Computed values

ordered Ta0.5Nb0.5C [#187], (11-20) face, 9.1 Å thick film
functional: DFT (PBE)
remark: doubtful: it includes the strain energy of another functional's geometry
surface energy: 2.6 J/m2

ordered W0.5Mo0.5Si2 [#123]
functional: DFT (PBE)
density of states within about 0.2 eV of the Fermi level: 0.092 states/eV per atom

ordered BiSbSe1.5Te1.5, neutral tellurium on the selenium site (Te_{Se}) (next to 3 Bi and 3 Sb) in a sheet, 20 atoms per supercell
functional: DFT-LDA
remark: doubtful
ionization energy: 6.0 eV

In3AlP2As2 [Pmm2], Hg substituting for In (site 1 of 2), 8.33% Hg
functional: r2SCAN meta-GGA
lattice constant a: 4.148 Å
lattice constant b: 8.341 Å
lattice constant c: 5.902 Å
mean distance from the doped site to its 4 nearest neighbours: 2.589 Å
change in volume per atom: -0.139 %

quartz-type germanium dioxide, (0001) face, 7.7 Å thick film
functional: PW91
ionization energy: 8.1 eV

Nb2Se8I [#97]
functional: DFT (PBE)
calculated band gap: 0.0 eV

ordered In0.5GaAl0.5O3 [#8]
functional: DFT (PBEsol)
volume: 11 Å³/atom

magnesium chloride [#51], nanosheet, thickness of 2 layers
functional: HSE06 hybrid DFT
ionization energy: 8.5 eV

D019 WCo3 [P63/mmc], (0001) surface, 6.1 Å film
functional: DFT (PBE)
density of states within about 0.2 eV of the Fermi level: 0.981 states/eV per atom
spin polarisation near the Fermi level: -53.82 %
largest spin moment on one atom: 0.806 μB

Sn2SSe3 [C2/m], sheet, 2 layers
functional: PBE+D3(BJ)
mean distance to the nearest neighbour: 2.656 Å
height between the outermost atoms: 9.347 Å
mean spacing of the layers: 5.987 Å

ordered Zn0.5Cd0.5In2Se4 [#5]
functional: DFT (PBEsol)
energy of mixing from CdIn2Se4 and ZnIn2Se4 in the Aem2 structure: 1.179 meV/atom

Al5P3As2 [I-4m2], neutral Al-on-P antisite (site 1 of 2), 50-atom cell, from the pure elements
functional: MACE-MPA-0 (machine-learned potential)
formation energy: 2.9 eV

δ′-NbN [P63/mmc], (10-10) surface, 5.1 Å film
functional: r2SCAN meta-GGA
mean distance to the nearest neighbour: 2.136 Å
distance between the film's outermost nuclei: 3.820 Å
shortest distance between two atoms: 2.119 Å

ordered TiSi0.5Ge0.5 [#31], (100) face, 3.7 Å thick film
functional: BLYP
work function: 3.8 eV

intermetallic TlBi2 [#191], (11-20) face, 8.6 Å thick film
functional: DFT (PBE)
surface energy: 0.2 J/m2

zinc blende gallium nitride, neutral interstitial hydrogen atom (H_{i}), 32-atom supercell, Ga-rich conditions
functional: DFT (PBE)
formation energy: 2.6 eV